Simulation summary

Crystal	Symmetry	Case	Theory	Remark	CBM effective mass [mₑ]	measured
YNbO4	P21	-1% biaxial strain in the (001) plane	TPSS	-	1.52	-
Al3As2Sb	P3m1	+1% biaxial strain in the (0001) plane	PBEsol	doubtful: the gap is so narrow that the bands may be inverted	0.19	-
ordered Ga0.125Al0.875N	Pmm2	+1% uniaxial strain along [001]	PBEsol	-	0.37	-
Ge2ZrTiO6	Fm-3m	-	PBEsol	-	0.27	-
Li2GaAlO4	C2/m	+2% biaxial strain in the (001) plane	GLLB-SC	-	0.51	-
In4Ga4SSe7	Pm	+2.4% uniaxial strain along [010], other dimensions held	r²SCAN+D3(BJ)	-	0.14	-
Ba3ZrTi2O9	P4/mmm	-2.4% biaxial strain in the (001) plane	PBEsol	-	0.60	-
InGaSe3	Cm	-	LDA	-	0.18	-
CuCl	-	sheet	PBE	-	0.52	-
alpha-NaOH	Cmcm	+1.5% biaxial strain in the (001) plane	SCAN	-	0.50	-
ScInGa2O6	R3	+1.5% biaxial strain in the (0001) plane, other dimensions held	r2SCAN	-	0.29	-
NaBr2F	P4/mmm	-	PW91	doubtful: the gap is so narrow that the bands may be inverted	0.32	-
cubic Cs3Sb	-	-2.4% uniaxial strain along [110]	RPBE	-	0.21	-
ordered Mo0.5W0.5O3	Amm2	+1.6% biaxial strain in the (001) plane, other dimensions held	PBEsol	-	0.42	-
KLaZr2O6	Fm-3m	-	LDA+U	-	2.19	-
gamma-Si3N4	Fd-3m	+1.6% biaxial strain in the (110) plane, other dimensions held	GFN1-xTB (tight binding)	-	1.01	Si3N4 (amorphous): electron mass = 0.5 m_e (film, approximate value)
MoSe2	-	sheet, +0.75% biaxial strain in its plane	MS2	-	0.49	-
ordered Hf0.25Zr0.75O2	Pmm2	+2% biaxial strain in the (001) plane	PBE	-	0.80	-
Mg4ZrSnO8	P2/m	+4.5% biaxial strain in the (001) plane	rev-vdW-DF2	-	0.37	-
ZnSO4	I-4	-	PBEsol	-	0.59	-
NaNbSeS	P-6m2	-2.25% uniaxial strain along [0001]	LDA	-	0.54	-
TlGa3AlP5	R3m	-	PBEsol	-	0.09	-
CaGeCl4	P4/nmm	-	optB88-vdW	doubtful	0.65	-
CsCl-type CsAu	Pm-3m	-2.4% uniaxial strain along [001]	r²SCAN+D3(BJ)	doubtful	0.25	-
Cd7S4Se3	R3m	-	PBEsol	-	0.08	-
ZrSiC2	P63mc	-1% biaxial strain in the (0001) plane	revPBE	-	0.46	-
Ba2TiSnO6	P4/mmm	-	PBEsol	doubtful	0.65	-
GeSi2N4	Pm	+0.8% biaxial strain in the (001) plane	PBE	-	0.40	-
SnSi2O6	C2	-2.4% biaxial strain in the (001) plane	PBE	-	0.57	-
Cd5ZnSSe5	Cm	-1.2% uniaxial strain along [010]	r2SCAN	-	0.11	-
In4GaAlP6	Cm	-3% uniaxial strain along [100]	PBE	doubtful: the cell isn't fully relaxed	0.08	-
PbGe4Se3Te2	R3m	+2.4% biaxial strain in the (0001) plane	PBEsol	doubtful	0.17	-